Calculated properties

At the PBEsol+DMFT level, SrCo2NiF8 (P2/m) (remark: not the ground state) shows a highest long-lived on-site d-electron moment in the paramagnetic (PM) phase of 2.932 μ_B and a largest instantaneous d-electron local moment of 2.943 μ_B.